We ran HSE06 hybrid DFT on Zr3TiSi4O16 (space group C2) (remark: doubtful: it includes the strain energy of another functional's geometry) and found that its energy of mixing from ZrSiO4 and TiSiO4 in the I41/a structure is 14.38 meV/atom.